One H2 molecule in MgSiO3 (amorphous) (saddle-point configuration at one model cell's migration bottleneck, inside a ring containing 2 Mg, 3 Si and 5 O, centre 1.98 Å from the nearest atom of the guest-free glass, minimum guest–host distance 1.96 Å (H–O)) was studied in r²SCAN+rVV10 (remark: a learned potential made the glass; bonds of the glass change), where its harmonic wavenumber of the guest with the glass held still (highest mode) equals 4300 cm-1, its harmonic wavenumber of the guest with the glass held still (2nd highest mode) equals 880 cm-1, its harmonic wavenumber of the guest with the glass held still (3rd highest mode) equals 850 cm-1, its harmonic wavenumber of the guest with the glass held still (4th highest mode) equals 710 cm-1 and its harmonic wavenumber of the guest with the glass held still (5th highest mode) equals 480 cm-1.

Within r²SCAN, slip by 1/2[1-10] on (110) in Cu (space group Fm-3m) is found to have a slip vector length of 2.528 Å.

Within r²SCAN+rVV10 with PBEsol's Born charges and ε∞, anatase TiO2 with 2 La for Ti and 1 O vacancy in 16 formula units (lowest arrangement found, stress-free, space group P1, the ideal anatase cell's axes a ≤ b, single domain at 0 K and fixed strain) (remark: this method missed its lab check; the anatase cell is partly reconstructed; functionals give different space groups; the cell is polar, so this may be a frozen ferroelectric's response) is found to have a mean static permittivity of 43.1, a static permittivity along a of 62.4, a static permittivity along b of 41.2 and a static permittivity along c of 25.8.

Vanadium replacing Ta in B-tantalum pentoxide was studied in DD-RSH-CAM (remark: this method missed its lab check on levels), where its emission width at 300 K (hole capture at charge -2) equals 0.84 eV.

An S atom (in CH3S; bonded to C, and to 3 W of the surface) of reacted MeSH (split into CH3S (on W) and H (on W)) on bare W(110) (coverage 0.88 per nm²) was studied in PBEsol ΔSCF on r²SCAN+rVV10 geometries (remark: its lab check passed, but had no case like this; other products may be lower), where its core-level S 2p3/2 binding energy (from the Fermi level, calibrated to one measured line) equals 163.13 eV.

Within r²SCAN, the coherent twin boundary on (111) in InAs (space group F-43m) (a rotation twin, under 2% compressive biaxial strain in the plane) (remark: not checked against measurements) is found to have a fault energy of 11.1 mJ/m².

the Σ25 (534)/[11-2] symmetric tilt boundary in a bcc Ta bicrystal was studied in r²SCAN, where its radius of the largest interstitial hole, to the nearest nucleus equals 2.14 Å.

Within ωB97M-V without VV10//ωB97X-D3(BJ), gaseous MoF5(SH) (name: pentafluoro(sulfanyl)molybdenum) (remark: not checked against measurements) is found to have a mean static electronic polarizability of 10.8 Å³.

Within harmonic transition-state theory on optB88-vdW//rev-vdW-DF2, the reaction CHNH2* → CHNH* + H* on Ru(10-11) (remark: the same calculation in rev-vdW-DF2 missed its lab check on barriers) is found to have a log10 of the forward rate constant in s⁻¹ (200 °C) of 7.0, a log10 of the forward rate constant in s⁻¹ (300 °C) of 8.0, a log10 of the forward rate constant in s⁻¹ (400 °C) of 8.8 and a log10 of the backward rate constant in s⁻¹ (300 °C, per site at unit coverages) of 0.4.

Within r²SCAN+rVV10, hexafluoroacetylacetone (enol) adsorbed on fluorinated β-Ga2O3(010), with 2.9 terminal F and 8.7 bridging F per nm² (molecular adsorbate, areal density 0.73 nm⁻²) (remark: the surface is metastable, as it has a lower form) is found to have a shortest bond from adsorbate O to surface Ga of 1.99 Å, a shortest hydrogen bond (O-H···F, from the adsorbate's H to the acceptor) of 1.94 Å, a largest change in O-H bond length on adsorption of -0.023 Å, a largest change in C-O bond length on adsorption of 0.022 Å and a largest change in C-C bond length on adsorption of -0.018 Å.

Within r²SCAN on r²SCAN+rVV10 geometries, a surface O atom (bonded to 2 Hf, and to Hf of the adsorbate; 0.6 Å below the adsorbate-free surface's top heavy atom; one of 2 alike) beside the adsorbed product of the step O-H* + Hf(NEtMe)4 → O-Hf(NEtMe)3* + HNEtMe on hydroxylated monoclinic HfO2(001), with 7.6 bridging OH per nm² (coverage 0.95 per nm²) (remark: the product may have lower forms) is found to have a Bader charge of O (ground state) of -1.32 e, a Bader charge of O (with the core hole, counting its charge) of -0.80 e and a range of the initial-state O 1s shifts over the like atoms (highest less lowest) of 0.27 eV.

A Ga atom (bonded to 4 O; 2.98 Å from the defect) at interstitial H (charge -1; as a hydroxyl; nearest metals Zn at 2.5 Å, Ga at 2.5 Å, In at 2.7 Å, In at 2.8 Å and Ga at 3.0 Å) in amorphous In-Ga-Zn oxide (In:Ga:Zn = 3:2:1) was studied in r²SCAN (remark: not checked against measurements; a learned potential made the glass; metals trap two of the electrons, and in HSE06 such forms are almost never as stable as charge +1; without the cell's charged background, about 0.2 eV higher per unit of positive charge; with the core hole its sign may differ), where its initial-state Ga 1s binding-energy shift (relative to its element's mean in the defect-free film) equals -0.05 eV and its initial-state Ga 1s binding-energy shift (relative to the same atom without the defect) equals -0.08 eV.